DFT results

aluminum-doped Ga2O3 in the α (R-3c) phase (Al on 6.25% of Ga sites, 2.6×10²¹ Al atoms per cm³) (periodic dopants in charge state q = 0, undoped lattice parameters from r2SCAN, w/o SOC) was studied in HSE06 on r²SCAN geometries (remark: not checked against measurements), where its rms electron–defect scattering matrix element of the dopant multiplied by supercell volume Ω, for q = 0.86 Å⁻¹ at 1.91 eV from the conduction band edge equals 26 eV Å³.
InGaZnO4 (R3m) with Ti on 25% of the Zn sites (3.1×10²¹ cm⁻³) (crystal with Ga and Zn in separate layers, periodic array of neutral dopants, at the undoped r2SCAN lattice, site symmetry m, no spin-orbit coupling) was studied in HSE06 on r²SCAN geometries (remark: not checked against measurements; another form is close in energy, and other methods may prefer it), where its rms electron–defect scattering matrix element of the dopant multiplied by supercell volume Ω, for q = 1.12 Å⁻¹ at 2.69 eV from the conduction band edge equals 11 eV Å³.